We ran optB88-vdW on the zirconium tungsten nitride ZrWN in No. 74 and found that its DOS within ~0.2 eV of EF is 0.433 states/eV per atom.
When L21 AlCu2Ti is calculated with HSE06 hybrid DFT, the DOS within ~0.2 eV of EF is 0.325 states/eV per atom and the mean magnitude of the group velocity on the Fermi surface is 6.672 10⁵ m/s.
We ran optB88-vdW on intermetallic TiTaIr2 in No. 6 and found that its DOS within ~0.2 eV of EF is 0.739 states/eV per atom and its mean magnitude of the group velocity on the Fermi surface is 3.439 10⁵ m/s.
We ran r2SCAN meta-GGA on the lutetium nickel silicide LuNi2Si2 in No. 139 and found that its DOS within ~0.2 eV of EF is 0.574 states/eV per atom.
When Mn in No. 166 (pressure: 10 GPa) is calculated with SCAN, the DOS within ~0.2 eV of EF is 1.208 states/eV per atom and the mean magnitude of the group velocity on the Fermi surface is 3.054 10⁵ m/s.
We ran r2SCAN meta-GGA on intermetallic MgNi2Al in No. 123 and found that its DOS within ~0.2 eV of EF is 0.501 states/eV per atom, its mean magnitude of the group velocity on the Fermi surface is 4.824 10⁵ m/s, its direction-averaged ωp is 6.226 eV, its unscreened plasma energy in the basal plane is 5.980 eV, its ωp ∥ c is 6.693 eV and its orientation-averaged ρλ product is 8.106 10⁻¹⁶ Ω m².
We ran HSE06 hybrid DFT on antiperovskite La3InO in Pm-3m (+2.25% uniaxial strain along [110], other dimensions held) and found that its DOS within ~0.2 eV of EF is 0.494 states/eV per atom, its E_strained − E_unstrained is 4.689 meV/atom and its axial stress under uniaxial loading (tensile positive) is 2.536 GPa.
We ran HSE06 hybrid DFT on Ge3Pb3Si2 in No. 25 and found that its DOS within ~0.2 eV of EF is 0.110 states/eV per atom.
We ran TASK on Ti4Mo in I4/m and found that its DOS within ~0.2 eV of EF is 1.393 states/eV per atom.
When TaW7 in P4/mmm is calculated with HSE06 hybrid DFT (remark: doubtful), the DOS within ~0.2 eV of EF is 0.284 states/eV per atom.
We ran TPSS on intermetallic MgZrIrCo in No. 216 (under biaxial strain of -1.5% in the (110) plane) and found that its DOS within ~0.2 eV of EF is 0.321 states/eV per atom and its mean magnitude of the group velocity on the Fermi surface is 3.355 10⁵ m/s.
We ran GGA-PBEsol on intermetallic Fe3Al2Pb in No. 164 and found that its DOS within ~0.2 eV of EF is 1.042 states/eV per atom, its spin polarization ratio near the Fermi energy is -56.61 %, its Voigt–Reuss–Hill shear modulus is 82.90 GPa, its modulus of elasticity (Hill average) is 214.4 GPa, its elastic modulus C11 is 302.2 GPa and its elastic modulus C12 is 115.8 GPa.
We ran GGA-PBEsol on the zirconium tin nitride Zr2SnN in No. 160 and found that its DOS within ~0.2 eV of EF is 0.390 states/eV per atom, its mean magnitude of the group velocity on the Fermi surface is 6.162 10⁵ m/s, its Voigt–Reuss–Hill shear modulus is 78.10 GPa, its modulus of elasticity (Hill average) is 200.1 GPa, its elastic modulus C11 is 241.7 GPa and its elastic modulus C12 is 105.2 GPa.
When In5PAsSb3 in R3m is calculated with DFT-LDA, the DOS within ~0.2 eV of EF is 0.049 states/eV per atom.
We ran BEEF-vdW on the hafnium antimonide Hf3Sb in No. 221 and found that its DOS within ~0.2 eV of EF is 1.076 states/eV per atom, its mean magnitude of the group velocity on the Fermi surface is 3.273 10⁵ m/s, its direction-averaged ωp is 4.347 eV and its orientation-averaged ρλ product is 10.82 10⁻¹⁶ Ω m².
We ran r2SCAN meta-GGA on the strontium silver silicide SrAgSi3 in No. 107 ((110)-plane biaxial strain: +2.4%, cell clamped out of plane) and found that its DOS within ~0.2 eV of EF is 0.225 states/eV per atom, its E_strained − E_unstrained is 11.45 meV/atom and its mean biaxial stress (tension positive) is 3.674 GPa.